{"formula": "Tl3GaTe4", "sg": "I-42m", "xc": "r2SCAN+rVV10", "formation energy [eV/atom]": -0.35}